Calculated properties

Q: What does DFT-HSE06 give for the (001) face of AuAgSn₂ intermetallic [P2₁/m, No. 11] (14.1 Å film) (remark: doubtful)?
A: The density of states within about 0.2 eV of the Fermi energy is 0.317 states/eV per atom.

Task: estimate the DFT-PBEsol result for a neutral indium vacancy (next to 2 In and 8 La) in La₅In₃ intermetallic [C2/c, No. 15] (32-atom cell, La-rich).
Answer: ΔE_f 0.84 eV

Q: What does r2SCAN+SOC give for the titanium tungsten boride TiWB₂ [Amm2, No. 38]?
A: The density of states within about 0.4 eV of the Fermi energy is 0.209 states/eV per atom.

Q: What does DFT-PBEsol give for the (010) face of barium cobalt tantalum oxide BaCoTaO₅ [C2/c, No. 15] (9.5 Å film)?
A: The max. atomic spin moment m_s is 2.896 μB.

Task: estimate the DFT-PBEsol result for a neutral platinum vacancy in W₂Ir₉Pt intermetallic [P4/mmm, No. 123] (48-atom cell, from the pure elements).
Answer: ΔE_f 1.71 eV

Task: estimate the DFT-r2SCAN result for O substituting for F (site 1 of 3) in CuSiF6 [P-1] (16.7% O) (remark: doubtful).
Answer: computed largest E_g near the Fermi energy 4.370 eV

Q: What does WC give for the (001) surface of ScPd4Au5 [P-1] (18.2 Å film) (remark: doubtful: it includes the strain energy of another functional's geometry)?
A: The specific surface energy is 1.60 J/m2.

Q: What does r2SCAN+SOC give for a zirconium atom occupying a titanium lattice site (next to 12 Co and 4 Ti) in Ti₃NbCo₈ intermetallic [Cm, No. 8] (1 in 9) (remark: doubtful: it includes the strain energy of another functional's geometry)?
A: The substitutional energy is 0.02 eV.

Q: What does DFT-r2SCAN give for the (100) surface of RhCuSe4 [P2/m] (4.8 Å film)?
A: The computed electronic band gap is 0.00 eV.

Task: estimate the DFT-r2SCAN result for the (111) face of SrTl₃ intermetallic [Pm-3m, No. 221] (11.3 Å film) (remark: doubtful: the cells may differ in a second way, such as a distortion that only some of them made, so their differences needn't come from the stated change).
Answer: density of states within about 0.2 eV of the Fermi energy 0.771 states/eV per atom

Q: What does HISS give for a neutral zirconium interstitial in potassium zirconium niobium oxide K₃ZrNb₂O₉ [P-3m1, No. 164] (30-atom cell)?
A: The density of states within about 0.4 eV of the Fermi energy is 0.165 states/eV per atom.

Task: estimate the DFT-HSE06 result for a neutral aluminum vacancy in Hf₂RhAl₃ intermetallic [R-3m, No. 166] (24-atom cell, from the pure elements) (remark: doubtful: it includes the strain energy of another functional's geometry).
Answer: ΔE_f 2.90 eV

Q: What does SevenNet-0 (machine-learned potential) give for a neutral fluorine vacancy in sodium barium gallium fluoride NaBaGaF₆ [P312, No. 149] (27-atom cell, from the pure elements)?
A: The ΔE_f is 4.72 eV.

Q: What does r2SCAN+D3(BJ) give for a gold atom occupying a germanium lattice site in Mg₂GeO₄ [Fd-3m, No. 227] (1 in 8)?
A: The total spin magnetic moment of the cell is 3 μB and the max. atomic spin moment m_s is 0.982 μB.

Task: estimate the DFT-r2SCAN result for the hafnium selenide Hf₃Se₄ [P-1, No. 2].
Answer: volume 21.8 Å^3/atom

Task: estimate the DFT-PBEsol result for MAX-phase Zr₂InN.
Answer: density of states within about 0.4 eV of the Fermi energy 0.398 states/eV per atom

Q: What does DFT-r2SCAN give for a neutral Cu interstitial in CrAlF6 [R-3] (32-atom cell, from the pure elements) (remark: doubtful)?
A: The ΔE_f is 3.51 eV.

Q: What does DFT-HSE06 give for Co₄PtNi₈ intermetallic [C2/m, No. 12]?
A: The computed electronic band gap is 0.00 eV.

Q: What does DFT-r2SCAN give for the (111) face of magnesium indium nitride Mg₆In₂N [Fm-3m, No. 225] (20.4 Å film)?
A: The computed electronic band gap is 0.00 eV.

Q: What does PET-OMAD-S (machine-learned potential) give for a copper atom occupying a silver lattice site in Pd₅Au₄Ag₂ intermetallic [P-1, No. 2] (1 in 6)?
A: The substitutional energy is 0.02 eV.

Q: What does r2SCAN-L give for a (110)-oriented Sc₅GeS₄ surface [I4/m, No. 87] (11.7 Å film) (remark: doubtful: it includes the strain energy of another functional's geometry)?
A: The specific surface energy is 0.92 J/m2.

Task: estimate the DFT-HSE06 result for Fe8Ir [C2/m].
Answer: magnetic moment 2.61 Bohr magnetons per atom

Task: estimate the DFT-r2SCAN result for a (010)-oriented ordered Hg₀.₅Zn₀.₅S surface [Pna2₁, No. 33] (7.9 Å film).
Answer: specific surface energy 0.33 J/m2

Q: What does B1WC give for a bismuth atom occupying an antimony lattice site in cesium potassium silver antimonide CsKAgSb [P2₁/m, No. 11] (1 in 8)?
A: The computed largest E_g near the Fermi energy is 1.767 eV and the computed energy gap between occupied and unoccupied states is 1.767 eV.